Calculated properties

Calculations on scheelite-type ZrGeO4 (biaxial ε_∥ = -1.5%, (001) plane) with PET-OMat-S (machine-learned potential) yield a strain energy of 6.711 meV atom⁻¹ and a half-trace of the in-plane stress tensor (compression negative) of -6.760 GPa. With HSE06+D3(BJ), we obtain for rhombohedral In3Te4 (space group R-3m) (under uniaxial strain of -1.6% in the [1-100] direction) a density of states N(E) averaged over approximately E_F ± 0.2 eV of 0.187 states/eV per atom.